First-principles data

When an unsupported 8-cation-layer (101) slab cleaved from ferroelectric o-HfO2 (Pca21) (polar axis [001], HF-covered surfaces (3 HF/36 Å² each)) is calculated with r²SCAN+rVV10 (remark: not checked against measurements; it may have no barrier to the lower form; only metastable), the mean bond distance of H2O with 1 neighboring cation at the surface with negative polarization charge is 2.25 Å and the mean Bader charge of H2O ligands bound to 1 cation on the face at the negative end of the polarization is 0.06 e.